tetragonal SrTiO3 (I4/mcm), Cr on Ti's site, charge -1, spin 3/2, about C1 symmetry, nucleus: Cr with 6 O at 1.97 to 1.99 Å, part of the defect and with the most spin; HSE (remark: transition-metal guests' couplings missed their lab check; some of the distortion may be the host's own; its structure isn't quite that of the measured centre; the orbital term is left out, and may be large); isotropic ⁵³Cr hyperfine coupling a 30.5 MHz; axial ⁵³Cr hyperfine coupling b (A∥ = a + 2b) -0.04 MHz